We ran r2SCAN+SOC on mobile electrons in CsYCdSe3 in Cmcm and found that its thermoelectric power at 600 K and a carrier density of 1e+18 cm⁻³ is -607 μV/K, its thermoelectric power at 600 K and a carrier density of 1e+19 cm⁻³ is -410 μV/K, its thermoelectric power at 600 K and a carrier density of 1e+20 cm⁻³ is -224 μV/K and its thermoelectric power at 600 K and a carrier density of 1e+21 cm⁻³ is -92 μV/K.